ordered MgGe0.5Si0.5N2 (space group Pc); PBEsol; hole mass (harmonic mean over directions): 1.656 m_e; shear modulus (Hill average): 93.04 GPa; Young's modulus (Hill average): 235.2 GPa
ordered InTe0.25Se0.25S0.5 (space group Pm); r²SCAN+D3(BJ); hole mass (harmonic mean over directions): 0.297 m_e
ordered GeS0.5Se0.25Te0.25 (space group Pm); LDA; hole mass (harmonic mean over directions): 0.369 m_e
MgIn6HfO12 (space group C2); PBE (remark: doubtful); hole mass (harmonic mean over directions): 7.180 m_e
SbAs7S12 (space group Pm); LDA (remark: doubtful); hole mass (harmonic mean over directions): 0.692 m_e
TiSnSi8C10 (space group Pm); mBJ (remark: doubtful); hole mass (harmonic mean over directions): 1.423 m_e
3R-molybdenum diselenide; PBE+D3(BJ); hole mass (harmonic mean over directions): 0.887 m_e; vs expt.: MoSe2 (phase not stated): hole mass 0.67 m_e (monolayer, spin-resolved, lighter of two spin-split valence bands)
InSbSe3 (space group R3m); r²SCAN+D4; hole mass (harmonic mean over directions): 0.402 m_e
ordered In0.75Ga0.25P (space group Cm); r2SCAN; hole mass (harmonic mean over directions): 0.188 m_e
α-mercury(II) iodide, atomically thin sheet, 3 layers; GLLB-SC; hole mass (harmonic mean over directions): 0.595 m_e
ordered In0.8Al0.2P (space group I-4); PBE+D3(BJ); hole mass (harmonic mean over directions): 0.167 m_e
ordered TiGe0.5Si0.5O4 (space group C2); LDA (remark: doubtful); hole mass (harmonic mean over directions): 2.165 m_e